DFT results

formula; symmetry; case; method; conduction band minimum below the vacuum level [eV]
NaBiS2; R-3m; (11-20) surface, 16.1 Å film; HSE06; 3.05